Computed values

* a shorted capacitor of wurtzite Al0.67Sc0.33N (0001) between Pt(111) electrodes, 8 cation planes thick, ordered alloy with zigzag chains of the rarer cation, fcc Pt strained to fit the film, abrupt single-domain model, polarized from bottom to top, with one added N atom in the bottom electrode, one per 55 Å², neutral cell, planes counted from the interface that the polarization points away from: r2SCAN+rVV10 (remark: not checked against measurements) out-of-plane polar cation-anion offset in cation plane 7 0.51 Å, out-of-plane polar cation-anion offset in cation plane 8 0.56 Å
* a shorted capacitor of tetragonal (P4mm) PbTiO3 (001) between RuO2-ended SrRuO3(001) electrodes, 17 cation planes thick, ending in PbO, cubic perovskite SrRuO3 strained to fit the film, abrupt single-domain model, with La in place of all the outermost cations at its top interface, polarized away from the top interface, reached by spontaneous reversal from the opposite polarity, planes counted from the interface that the polarization points away from: r2SCAN+rVV10 (remark: not checked against measurements) out-of-plane polar cation-anion offset in cation plane 7 0.38 Å, out-of-plane polar cation-anion offset in cation plane 8 0.29 Å, out-of-plane polar cation-anion offset in cation plane 9 0.38 Å, out-of-plane polar cation-anion offset in cation plane 10 0.29 Å, out-of-plane polar cation-anion offset in cation plane 11 0.38 Å, out-of-plane polar cation-anion offset in cation plane 12 0.29 Å
* a shorted capacitor of polar (Pca21) Hf0.5Zr0.5O2 (001) between Ta-ended TaN(111) electrodes, 8 cation planes thick, ordered alloy, rock-salt TaN strained to fit the film, abrupt single-domain model, polarization counted from cubic fluorite, with 1/2 O added for each outermost cation at its top interface, polarized away from the top interface, planes counted from the interface that the polarization points away from: r2SCAN+rVV10 (remark: not checked against measurements; an electrode reconstructed) out-of-plane polar cation-anion offset in cation plane 7 0.34 Å